Simulation summary

The etch step (*O)2HfF2 + HF(g) → (*O)HfF3 + *OH (HF breaking the Hf-O back bond; once the site has reacted with 1 HF; Hf in place of the reacting Si atom; the site also has a dative bond to *OH) on hydroxylated α-cristobalite SiO2(101) (4.9 OH/nm², single silanols) (1.63 nm² cell) was studied in r²SCAN+rVV10 (remark: charges from the smooth valence density), where its Bader charge summed over all atoms from the incoming gas in the adsorbed-product configuration equals -0.01 e.